compound; system; functional; remark; total energy change on polarization reversal with the dopant configuration frozen [meV per formula unit]; spontaneous polarisation along c, taken as half the switched charge [μC/cm²]
cation–anion codoped Pca2₁ Hf0.5Zr0.5O2 (Sc on 3.12% of cation sites, H on 1.56% of anion sites); zero stress, single Zr16Hf15ScO63H SQS cell, homogeneous polarization switching with polar and spacer layers interchanged; DFT-r2SCAN; not checked against measurements; 9.2; 51.1